First-principles data

We ran r2SCAN+rVV10 on the reaction Ge-H* + MoOCl4 → Ge-MoOCl3* + HCl on Si$_{0.5}$Ge$_{0.5}$(100)(2×1) at 1 ML H coverage (one H on each dimer atom) (surface cell area 1.22 nm²) (remark: one random arrangement of the alloy) and found that its d_Mo-Ge (new bond, product state) is 2.63 Å.